- monoclinic PdNbTaS6 [Cm]: TM (remark: doubtful: it includes the strain energy of another functional's geometry) mixing energy relative to Ta2PdS6 and Nb2PdS6 in the C2/m structure 0.071 meV atom⁻¹